Simulation summary

When Ba2AgO2Br [R-3m] is calculated with r2SCAN+rVV10, the theoretical band-gap energy is 2.97 eV.